[HSE06-D3(BJ)//r2SCAN+rVV10] a-Al₂O₃ with an OH site density of 7.2 sites/nm², bis(acetylacetonato)dioxomolybdenum adsorbed on a full inhibitor layer of aniline (bound by aniline + OH* → C6H6N* + H2O; 4.5 per nm²), 1.11 nm² surface unit cell (remark: not checked against measurements; crowded by its periodic images; one patch of a glass that a learned potential made; the slab has a lower form): molecular adsorption energy (negative if bound) = -0.91 eV
[RPBE//r2SCAN+rVV10] bare Co(0001) surface, H2O adsorbed on a full inhibitor layer of acetylacetone (enol) (bound by Hacac → C5H7O2* + ½ H2; 2.7 per nm²), 1.47 nm² surface unit cell (remark: r2SCAN+rVV10 missed its lab check on layers' densities and losses): molecular adsorption energy (negative if bound) = 0.07 eV
[rev-vdW-DF2//r2SCAN+rVV10] bare Mo(110), MoCl5 adsorbed on a full inhibitor layer of iodoethane (bound by EtI → C2H5* + I*; 2.6 per nm²), less one molecule per cell,, 1.54 nm² cell (remark: not checked against measurements; the inhibitors move aside, over an unknown barrier): molecular adsorption energy (negative if bound) = -4.65 eV
[r2SCAN+rVV10] bare Ru(0001), HfCl4 adsorbed on a full inhibitor layer of acetone (bound by acetone → C3H5O* + ½ H2; 4.4 per nm²), less one molecule per cell,, 1.57 nm² cell (remark: not checked against measurements): molecular adsorption energy (negative if bound) = -1.38 eV
[r2SCAN+rVV10] bare Cu(111) surface, RuO4 adsorbed on a full inhibitor layer of 1-octanethiol (bound by OctSH → C8H17S* + ½ H2; 6.1 per nm²), less one molecule per cell,, 1.48 nm² surface unit cell (remark: not checked against measurements): molecular adsorption energy (negative if bound) = -3.18 eV
[optB88-vdW//r2SCAN+rVV10] bare Rh(111), MoO2Cl2 adsorbed on a full inhibitor layer of (dimethylamino)trimethylsilane (bound by SiMe3(NMe2) → SiC5H14N* + ½ H2; 2.0 per nm²), less one molecule per cell,, 0.99 nm² cell (remark: not checked against measurements; its electronic state is in doubt; r2SCAN+rVV10's magnetism here may be an artefact): molecular adsorption energy (negative if bound) = -2.35 eV
[optB88-vdW//r2SCAN+rVV10] bare W(110), Si2Cl6 adsorbed on a full inhibitor layer of butanethiol (bound by BuSH → C4H9S* + ½ H2; 6.1 per nm²), less one molecule per cell,, 1.48 nm² cell (remark: not checked against measurements; the reference layer relaxed to a lower form): molecular adsorption energy (negative if bound) = -0.74 eV
[optB88-vdW//r2SCAN+rVV10] β-Si3N4(0001) with 6.0 OH and 6.0 NH per nm², carrying the product of O-H* + RuCpEt(CO)2 → O-Ru(C5H5)(CO)2* + C2H6, H2 adsorbed, 1.50 nm² cell (remark: not checked against measurements; the slab has a lower form): molecular adsorption energy (negative if bound) = -0.11 eV
[rev-vdW-DF2//r2SCAN+rVV10] SiOCH, modeled as methylated amorphous SiO₂ with 2.8 Si-CH₃ and 1.4 OH per nm², tricarbonyl(trimethylenemethane)ruthenium adsorbed on a full inhibitor layer of (3-aminopropyl)triethoxysilane (bound by APTES + H* → SiC7H18NO2* + C2H6O; 0.7 per nm²), 1.45 nm² surface unit cell (remark: not checked against measurements; one patch of a glass that a learned potential made; the slab may have a lower form): molecular adsorption energy (negative if bound) = -0.60 eV
[optB88-vdW//r2SCAN+rVV10] native oxide of tungsten, modeled as amorphous WO₃ with 4.1 OH per nm², tricarbonyl(trimethylenemethane)ruthenium adsorbed on a full inhibitor layer of 3-hexyne (bound by hexyne + H* → C6H11*; 2.7 per nm²), 1.46 nm² surface unit cell (remark: not checked against measurements; one patch of a glass that a learned potential made): molecular adsorption energy (negative if bound) = -0.88 eV
[HSE06-D3(BJ)//r2SCAN+rVV10] H/Si₀.₅Ge₀.₅(100)-(2×1) (two H per dimer, one on each atom), SiCl4 adsorbed, 1.22 nm² surface unit cell (remark: not checked against measurements; one random arrangement of the alloy): molecular adsorption energy (negative if bound) = -0.49 eV
[rev-vdW-DF2//r2SCAN+rVV10] bare Ir(111) surface, MoF6 adsorbed, 1.02 nm² surface unit cell (remark: this method missed its lab check on desorption; the adsorbed molecule has a nearly broken bond): molecular adsorption energy (negative if bound) = -0.31 eV
[r2SCAN+rVV10] wurtzite-type CoO(0001) surface with a bridging OH coverage of 5.7 nm⁻² (model of the native oxide of Co), bis(ethylcyclopentadienyl)ruthenium adsorbed on a full inhibitor layer of (dimethylamino)trimethylsilane (bound by SiMe3(NMe2) + H* → SiC3H9* + C2H7N; 2.8 per nm²), 1.40 nm² surface unit cell (remark: not checked against measurements): molecular adsorption energy (negative if bound) = -0.59 eV
[rev-vdW-DF2//r2SCAN+rVV10] bare amorphous HfO2, tricarbonyl(trimethylenemethane)ruthenium adsorbed on a full inhibitor layer of butanethiol (bound by BuSH → C4H9S* + H*; 0.8 per nm²), 1.19 nm² cell (remark: not checked against measurements; one patch of a glass that a learned potential made): molecular adsorption energy (negative if bound) = -0.91 eV
[optB88-vdW//r2SCAN+rVV10] bare cubic TaN(100), distorted, MoO2Cl2 adsorbed on a full inhibitor layer of bis(dimethylamino)dimethylsilane (bound by SiMe2(NMe2)2 → SiC4H12N* + C2H6N*; 1.3 per nm²), less one molecule per cell,, 1.54 nm² cell (remark: not checked against measurements; its electronic state is in doubt; the ideal slab's distortion is peculiar to this cell): molecular adsorption energy (negative if bound) = -6.18 eV
[r2SCAN+rVV10] wurtzite ZnO(0001) surface hydroxylated with 5.6 OH/nm² at bridging sites, bis(ethylcyclopentadienyl)ruthenium adsorbed on a full inhibitor layer of aniline (bound by aniline + OH* → C6H6N* + H2O; 4.9 per nm²), 1.44 nm² surface unit cell (remark: not checked against measurements; the polar slab has an unscreened field): molecular adsorption energy (negative if bound) = -0.78 eV
[r2SCAN+rVV10] amorphous MoO3 with 4.1 OH per nm² (a model of molybdenum's native oxide), tricarbonyl(trimethylenemethane)ruthenium adsorbed on a full inhibitor layer of pyridine (bound by pyridine → C5H4N* + H*; 2.0 per nm²), less one molecule per cell,, 1.46 nm² cell (remark: not checked against measurements; one patch of a glass that a learned potential made): molecular adsorption energy (negative if bound) = -0.80 eV
[RPBE//r2SCAN+rVV10] TiN(111) capped by 1 ML O in the next-layer N positions, with one in three O bearing H, tetrakis(tert-butoxo)hafnium adsorbed, 1.62 nm² surface unit cell (remark: not checked against measurements; a lower, reacted state exists): molecular adsorption energy (negative if bound) = 1.98 eV
[HSE06-D3(BJ)//r2SCAN+rVV10] dimerized Si(100)-(2×1) slab bearing one NH₂ per dimer along one side of the row and one H per dimer along the other, MoOCl4 adsorbed, 1.18 nm² surface unit cell (remark: not checked against measurements; an electron probably moves on adsorption): molecular adsorption energy (negative if bound) = -1.72 eV
[r2SCAN+rVV10] bare Pt(111) surface, H2 adsorbed on a full inhibitor layer of acetic acid (bound by AcOH → C2H3O2* + ½ H2; 7.2 per nm²), 1.67 nm² surface unit cell (remark: this method missed its lab check on layers' densities and losses; a bond of the adsorbed molecule is much longer than in the gas): molecular adsorption energy (negative if bound) = -0.11 eV
[optB88-vdW//r2SCAN+rVV10] hydroxylated hexagonal La₂O₃(0001) (10.0 OH/nm²), tricarbonyl(trimethylenemethane)ruthenium adsorbed on a full inhibitor layer of aniline (bound by aniline + OH* → C6H6N* + H2O; 3.3 per nm²), 1.20 nm² surface unit cell (remark: not checked against measurements; includes a rearrangement of the surface; the slab has a lower form; the surface has many forms, and lower ones may exist): molecular adsorption energy (negative if bound) = -0.92 eV
[RPBE//r2SCAN+rVV10] bare C54-TiSi2(001), H2 adsorbed on a full inhibitor layer of acetylacetone (enol) (bound by Hacac → C5H7O2* + H*; 2.6 per nm²), 1.57 nm² cell (remark: r2SCAN+rVV10 missed its lab check on layers' densities and losses; the slab has a lower form): molecular adsorption energy (negative if bound) = 0.02 eV
[rev-vdW-DF2//r2SCAN+rVV10] disordered RuO2 layer on Ru(0001), with 3.8 OH per nm² (a model of ruthenium's native oxide), MoCl5 adsorbed on a full inhibitor layer of aniline (bound by aniline + OH* → C6H6N* + H2O; 3.8 per nm²), 1.57 nm² cell (remark: not checked against measurements; its electronic state is in doubt; one patch of a glass that a learned potential made; the adsorbed precursor is ionized, so this holds only at about one per cell): molecular adsorption energy (negative if bound) = -0.88 eV